Simulation summary

When CCHCHCHC(C)CHC* dissociation to CCHC(C)CHCHCC* + H* on O/Ru(0001) with 3.9 O atoms/nm² (surface cell area 1.02 nm²) is calculated with harmonic transition-state theory on RPBE//rev-vdW-DF2, the log10 of the forward rate constant in s⁻¹ (200 °C) is -3.6, the log10 of the forward rate constant in s⁻¹ (300 °C) is -0.6 and the log10 of the forward rate constant in s⁻¹ (400 °C) is 1.5.
When the surface reaction MoCl$_2$_ads → MoCl_ads + Cl_ads on single-crystal Mo(111) is calculated with harmonic transition-state theory on r2SCAN+rVV10//rev-vdW-DF2 (remark: the same calculation in rev-vdW-DF2 missed its lab check on barriers), the log10 of the forward rate constant in s⁻¹ (200 °C) is 10.1, the log10 of the forward rate constant in s⁻¹ (300 °C) is 10.6, the log10 of the forward rate constant in s⁻¹ (400 °C) is 10.9 and the log10 of the backward rate constant in s⁻¹ (300 °C, per site at unit coverages) is 9.5.